Nb5Si3 (P63/mcm), Sb substituting for Nb (8-fold site), 1 in 20 | HSE06 | DOS within ~0.4 eV of E_F: 0.515 states/eV per atom
Ga2Pd9Ta (P4/mmm, No. 123), neutral palladium-on-gallium antisite, 48-atom cell | v2-sregTM | DOS within ~0.4 eV of E_F: 0.581 states/eV per atom
TaZr3Te8 (R-3m, No. 166), neutral vacant zirconium site, 24-atom cell, from the pure elements | optB88-vdW (remark: doubtful: it includes the strain energy of another functional's geometry) | ΔE_f: 4.03 eV
GaHf2C (R3m, No. 160) | r²SCAN | DOS within ~0.4 eV of E_F: 0.290 states/eV per atom